Simulation summary

3C-carborundum (F-43m, #216), magnesium substituting for carbon (Mg_C), neutral, Mg relaxed off the site, like an interstitial beside a vacancy, 1e20 defects/cm³
functional: r2SCAN + T-matrix and Boltzmann transport
remark: this method missed its lab check; may not be converged in the phonon mesh
reduction of the lattice thermal conductivity at 300 K: 63 %
added thermal resistivity at 300 K: 3.4 m K/kW

cubic diindium trioxide, yttrium substituting for indium (Y_In), C2-symmetric In site, charge +2, no free-carrier scattering, 1e20 defects/cm³
functional: HSE06 (partly with r2SCAN force constants) + T-matrix and Boltzmann transport
remark: the same calculation in r2SCAN missed its lab check on dopants that give free carriers; the defect's scattering is probably a little low
reduction of the lattice thermal conductivity at 300 K: 13 %
added thermal resistivity at 300 K: 12 m K/kW

IGZO (ZnInGaO4) (R3m, #160), cerium substituting for indium (Ce_In), ordered model, charge +1, no free-carrier scattering, 1e20 defects/cm³, averaged over directions
functional: HSE06 (partly with r2SCAN force constants) + T-matrix and Boltzmann transport
remark: the same calculation in r2SCAN missed its lab check on dopants that give free carriers; the defect's scattering is probably a little low; the real, disordered material conducts heat much less well; probably a little high, from the phonon mesh
reduction of the lattice thermal conductivity at 300 K: 8.1 %
added thermal resistivity at 300 K: 3.6 m K/kW

zinc monoxide (ZnO), barium substituting for zinc (Ba_Zn), neutral, 1e20 defects/cm³, averaged over directions
functional: HSE06 (partly with r2SCAN force constants) + T-matrix and Boltzmann transport
remark: the same calculation in r2SCAN missed its lab check; may not be converged in the phonon mesh
reduction of the lattice thermal conductivity at 300 K: 48 %
added thermal resistivity at 300 K: 17 m K/kW

gallium monoarsenide (GaAs), cobalt interstitial (Co_i), charge +1, 2 unpaired electrons, no free-carrier scattering, 1e20 defects/cm³
functional: r2SCAN + T-matrix and Boltzmann transport
remark: this method missed its lab check on dopants that give free carriers; the defect's scattering is probably a little low; leaves out scattering by the defect's spin or reorientation
reduction of the lattice thermal conductivity at 300 K: 27 %
added thermal resistivity at 300 K: 8.6 m K/kW

monoclinic gallium sesquioxide, gold substituting for gallium (Au_Ga), octahedral Ga site, neutral, 1e20 defects/cm³, averaged over directions
functional: HSE06 (partly with r2SCAN force constants) + T-matrix and Boltzmann transport
remark: the same calculation in r2SCAN missed its lab check; probably a little high, from the phonon mesh
reduction of the lattice thermal conductivity at 300 K: 18 %
added thermal resistivity at 300 K: 14 m K/kW